formula, space group, theory, width of the energy range where the principal components of Re ε differ in sign [eV], absorptive part ε2 of the interband dielectric function averaged from 800 to 2500 nm
La3Ag2Au, P4/mmm, DFT (r2SCAN), 0.00, 23
MgIr5Zn6, Immm, DFT (r2SCAN), 0.00, 32
CaPd6Ga12, R-3m, DFT (r2SCAN), 0.00, 52
SrCa2Zn3, P4/mmm, DFT (r2SCAN), 0.00, 18
Pt2AuZn4, Cmmm, DFT (r2SCAN), 0.00, 31
Ba3Pd2In9, Immm, DFT (r2SCAN), 0.00, 42
CaY2Sn9, P4/mmm, DFT (r2SCAN), 0.00, 61
Ca4YPt5, P4/mmm, DFT (r2SCAN), 0.00, 40
Pt4Zn4Ga3, Immm, DFT (r2SCAN), 0.00, 35
Pt7Ge2Sb, I4/mmm, DFT (r2SCAN), 0.00, 46
ScAuAl, P-62m, DFT (r2SCAN), 0.20, 29
La2In3Ge2, C2/m, DFT (r2SCAN), 0.00, 43
Mg4Pd5Bi, P4/mmm, DFT (r2SCAN), 0.00, 31
LaMgPd5P2, P4/mmm, DFT (r2SCAN), 0.00, 35
Sc4MgCu2Au, R-3m, DFT (r2SCAN), 0.00, 29
Hf2Cu3Ga4, Cmce, DFT (r2SCAN), 0.00, 44
TbRe2SiC, Cmcm, DFT (r2SCAN), 0.00, 41
Ta4Pt5Zn, P4/mmm, DFT (r2SCAN), 0.00, 35
Y2Pd2Al, C2/c, DFT (r2SCAN), 0.00, 45
La3PtIn11, P4/mmm, DFT (r2SCAN), 0.00, 48
Mg3Pd2PtZn3, P-62m, DFT (r2SCAN), 0.00, 40
NiPtSn2, P-3m1, DFT (r2SCAN), 0.00, 21
Sr2Ag3ZnGe4, P-4m2, DFT (r2SCAN), 0.00, 30
Ag4Zn3, P6/mmm, DFT (r2SCAN), 0.00, 18